Calculated properties

Compound	Symmetry	System	Functional	Workfunction [eV]
Mn2Rh	Cmcm	(130) surface	r2SCAN	3.94
D023 Pd₃In(1 1 4) slab	-	-	r2SCAN	4.78
W-Mo compound WMo	#65	(1 3 1) facet	r2SCAN	4.21
V-Ir compound VIr₃	#221	(1 1 1) facet	r2SCAN	5.41
yttrium nickel selenide Y₂Ni₂Se	#166	(01-18) facet	r2SCAN	3.52
MnFe4Si3	Amm2	(010) surface	r2SCAN	4.82
Hg-Tl compound Hg₆Tl	#123	(1 0 0) facet	r2SCAN	4.01
V₄Si₂C(1 3 0) slab	#55	-	r2SCAN	4.24